Computed values

compound, space group, method, remark, result
Ag3IrF6, P2_1/c, r2SCAN meta-GGA, -, modulus of elasticity in shear 5.4 GPa; Young's modulus (Y) 15.6 GPa; Poisson's ratio 0.45; volumetric mass density 7.33 g/cm^3; bulk modulus of elasticity 46.8 GPa; elastic anisotropy index Aᵁ 4.1
CsNaSiF6, P312, r2SCAN meta-GGA, -, effective mass of conduction electrons within the a–b plane 0.59 mₑ; effective electron mass in the c direction 0.71 mₑ
CsRbSnF4, I4mm, r²SCAN+rVV10, -, me* 0.60 mₑ
Ta3SeI4Br3, P3m1, HSE06 hybrid DFT, -, calculated smallest direct gap 1.49 eV; calculated fundamental gap including spin–orbit effects 1.46 eV; calculated spin-orbit-corrected direct band-gap energy 1.49 eV
BaLaTcN4, P2_1/m, r2SCAN meta-GGA, -, hole effective mass along the b axis 4.3 mₑ; hole mass along an axis tilted 8° from [101] 6.7 mₑ; hole mass along an axis tilted 19° from [10−1] 12 mₑ
CsNa2BiBr6, R3, r²SCAN with spin–orbit coupling, -, r²SCAN energy gap with spin-orbit interaction 2.75 eV
Y4Mg3In, R-3m, r2SCAN meta-GGA, -, g(EF) 0.92 per eV per atom
Hf2TiPd2Al5, P4/mbm, r2SCAN meta-GGA, -, average Bader charge of Hf 1.41 e; average Bader charge of Ti 0.84 e; average Bader charge of Pd -2.88 e; average Bader charge of Al 0.42 e
BaBiO(AsO4), C2/m, r2SCAN meta-GGA, -, calculated spin-orbit-corrected direct band-gap energy 3.44 eV
Nb2Fe3Pt4, C2/m, r2SCAN meta-GGA, -, heat of formation -0.45 eV/atom
FeRuAlSi, F-43m, r2SCAN meta-GGA, -, average iron spin moment with its induced spin polarisation included 0.48 μ_B
Cs2PdRh2S4, Fmmm, r²SCAN+rVV10 shifted to the HSE06 gap, -, calculated energy difference ΔE (absorption onset minus band gap) 0.02 eV; direct-transition absorption onset at α = 10 × 10⁴ cm⁻¹ 1.31 eV; direct optical absorption coefficient α at λ = 589 nm 1.1 per μm; ideal solar cell efficiency for a 0.5 μm thick absorber with direct absorption only 31.2 %
Nb3SeCl7, P3m1, HSE06 hybrid DFT, -, calculated electronic band gap 1.66 eV
LaUBe26, F432, r2SCAN meta-GGA, -, Drude plasma energy ħΩ_p 3.14 eV; RMS Fermi velocity 4.42 ×10⁵ m/s; ρ0 × λ 24.4 ×10⁻¹⁶ Ω m²; spin polarization of the current -41 %
FrCl3, Pnma, r²SCAN+rVV10, -, effective hole mass along the crystallographic c axis 1.4 mₑ; mh* (∥ a) 2.4 mₑ; hole effective mass along the b axis 16 mₑ
La2AuAs2O, C2/m, r2SCAN meta-GGA, elastically unstable, elastic tensor component C46 -28.6 GPa